When wurtzite CdS [P63mc] is calculated with PBE0@PBE, the calculated smallest direct gap is 2.683 eV. Experiment gives it a band gap of 2.4 eV (bulk).
When TiCrSb2 [P-3m1] is calculated with DFT (LDA), the net magnetic moment is 0.47 μB/atom.
We ran rev-vdW-DF2 on a neutral Nb vacancy (VNb) in MoNbTe₄ [#187] (24-atom cell, from the pure elements) and found that its formation energy is 2.51 eV.
We ran PW91 on Fe substituting for Mo in a sheet of MoSe2 (25% Fe) and found that its net spin moment of the cell is 2 μB and its largest spin moment on one atom is 2.023 μB.
We ran DFT-PBEsol on titanium(II) selenide(010) [#62] (3.4 Å film) and found that its work function is 4.05 eV.
We ran DFT-PBEsol on η-AuSn₄(001) [#68] (13.1 Å film) and found that its work function is 4.21 eV.
We ran CHGNet 0.3.0 (machine-learned potential) on hcp nickel(0001) [#194] (16.1 Å film) and found that its surface energy is 1.71 J/m2. When Ni (Fm-3m) is measured, the mean surface energy is 2.28 J/m² (solid-vapor surface).
We ran PBE+D3 on As substituting for S in Cd2SSe [R-3m] (1 in 7) and found that its calculated gap between filled and empty levels is 0.000 eV.
We ran DFT (LDA) on elemental gallium(010) [#64] (11.6 Å film) and found that its work function is 4.49 eV. Measurements on Ga (Cmce) find a work function of 4.19 eV.
We ran DFT-PBE on the (110) surface of SnO2 [I-42d] (8.3 Å film) and found that its electron affinity is 6.47 eV. Measurements on SnO2 (P42/mnm) find an electron affinity of 5 eV.
We ran DFT-PBE on Zr replacing Sc (ZrSc) in ScTaB₄ [#47] (1 in 4) and found that its density of states within about 0.4 eV of the Fermi level is 0.142 states/eV per atom.
We ran SevenNet-l3i5 (machine-learned potential) on a substitutional Zn dopant (ZnLi) in hcp metallic lithium [#194] (1 in 36) and found that its substitution energy is -0.46 eV.
When Bi replacing S (BiS) in a sheet of In₆TeSe₃S₂ (1 in 6) is calculated with r2SCAN+D3(BJ), the largest spin moment on one atom is 0.139 μB.
We ran DFT-PBEsol on a film, in (001) orientation, of AuNiSn (about 12 Å thick, with Sb for the outermost Sn) and found that its work function is 4.71 eV.
When RbAlHf₂O₆ [#123] is calculated with DFT-PBE, the calculated band gap is 2.40 eV.
When Sr₂Cl₂BrI(112̄0) [#160] (4.8 Å film) is calculated with DFT-PBE, the electron affinity is 2.26 eV.